Calculated properties

Crystal	System	Method	Remark	ETS − E(separated reactants) [eV]	Surface reaction barrier starting from the adsorbed state [eV]	Shift of the transition-state energy by the inhibitor, inhibited less uninhibited surface, each at its best site [eV]
a-SiO₂ with a surface OH coverage of 4.1 per nm²	reaction O-H* + HfCp(NMe2)3 → O-Hf(C5H5)(NMe2)2* + HNMe2 (HfCp(NMe2)3 = (cyclopentadienyl)tris(dimethylamido)hafnium) at a full inhibitor layer of 1,2,4-triazole (bound by triazole + OH* → C2H2N3* + H2O; 3.4 per nm²), A = 1.45 nm² per cell	HSE06-D3(BJ)//r2SCAN+rVV10	not checked against measurements; from a constrained structure, not a true saddle; one patch of a glass that a learned potential made; the slab has a lower form	0.88	1.78	2.55